- gaseous Sb(OtBu)3: PBE0-D3(BJ) magnitude of the dipole moment 1.82 D, HOMO level -6.97 eV, calculated HOMO-LUMO energy gap 6.57 eV, zero-point energy (ZPE) 989.0 kJ/mol, molar entropy under standard conditions of pressure, 298 K 638 J/(mol K), harmonic IR peak position of the most intense band 973 cm^-1
- oxygen vacancy (V_O) close to the interface between amorphous HfO2 and amorphous InGa3Zn2O8, a-HfO2 side, 4.4 Å from interface 1, site with 3 Hf nearest neighbors: HSE06 (remark: one site in one model; one charge is only metastable; this method missed its lab check; includes rebonding) ε_vert(0→+1) − E_VBM(a-InGa3Zn2O8) 3.36 eV, structural relaxation energy after vertical charging, q = 0 to q = +1 1.15 eV, configuration-coordinate difference ΔQ between the +1 and 0 charge states 20.5 amu^½ Å